DFT results

Formula	Symmetry	Theory	Result
ordered Mg0.5Cd0.5Se	No. 7	r²SCAN+rVV10	averaged Mg self-IFC 90 N/m; averaged Cd self-IFC 87 N/m; averaged Se self-IFC 110 N/m
CsErP2O7	No. 14	r2SCAN	averaged Cs self-IFC 30 N/m; averaged Er self-IFC 273 N/m; averaged P self-IFC 1030 N/m; averaged O self-IFC 358 N/m